| Formula | Symmetry | Case | Method | Remark | Result | expt. |
|---|---|---|---|---|---|---|
| MoFe₂Pt | I4̄m2 | - | RPA@PBEsol | doubtful: it includes the strain energy of another functional's geometry | ΔHf -0.09 eV/atom | - |
| MoCo5PtAl | Amm2 | - | DFT-PBEsol | - | magnetic moment per atom 0.42 μ_B/atom | - |
| PbGe₉ | I4̄m2 | - | DFT-PBEsol | - | density of states within about 0.2 eV of the Fermi energy 0.089 states/eV per atom | - |
| Al₅N₂PAs₂ | R3m | R3m order with 10% unlike pairs | MACE-MPA-0 (machine-learned potential) | - | average volume per atom 17.2 A^3/atom | - |
| BaCrO₄ | I4₁/a | -0.5% uniaxial strain along [100] | TM | - | calculated minimum direct band gap 2.627 eV | unstrained BaCrO4 (Pnma): band gap 2.6 eV |
| HfTa | Pm3̄m | -2.25% biaxial strain in the (001) plane | DFT-HSE06 | doubtful | E(ε) − E(0) -13.50 meV/atom | - |
| Cs₂La₂SSe₃ | P3m1 | - | DFT-PBEsol | without LO-TO splitting | top zone-centre optical mode 227 1/cm | - |
| Sr₃N₂ | C2/m | - | DFT-HSE06 | - | calculated minimum direct band gap 1.633 eV | - |
| AlSb | Cm | - | r2SCAN-L | - | ΔHf 0.14 eV/atom | AlSb (zincblende, F-43m): formation enthalpy -50.2 kJ/mol (300 K) |
| FeN₃O₃Br | P6₃mc | at 1 GPa | MGGAC | doubtful | directional harmonic mean hole mass ⟨1/mh*⟩⁻¹ 3.998 mₑ | - |
| NpAsS | P4/nmm | - | HISS | doubtful: the k-mesh, or the interpolation on it, may be too coarse | magnetic moment per atom 1.25 μ_B/atom | - |
| Ba₂UCuO₆ | I4/m | - | DFT-PBEsol | - | maximum atom-resolved spin moment 0.554 Bohr magnetons | - |
| Ag₈CuSb₃ | P3m1 | - | r2SCAN+SOC | doubtful | density of states within about 0.4 eV of the Fermi energy 0.345 states/eV per atom | - |
| AgBC₄N₄ | P4̄3m | at 6 GPa | DFT-HSE06 | - | average volume per atom 17.1 A^3/atom | - |
| NbCo₃NiAg | R3m | at 2 GPa | DFT-r2SCAN | - | lattice parameter along the a axis 4.686 angstrom; cell length c 11.95 angstrom; density 9.566 g cm⁻³; mean distance to the closest neighbouring atom 2.477 angstrom; shortest Ni nearest-neighbour distance 2.399 angstrom; distance from Ni to its farthest first-shell neighbor 2.416 angstrom | - |
| Hf5SnSi2 | I4/mcm | - | PET-OMat-S (machine-learned potential) | - | elastic stiffness c44 68.29 GPa; Poisson's ratio from the Hill-averaged bulk and shear moduli 0.283; speed of sound (longitudinal, polycrystalline) 4.290 km s⁻¹; transverse elastic wave velocity in the polycrystal 2.359 km s⁻¹; θD^el 290.3 K | - |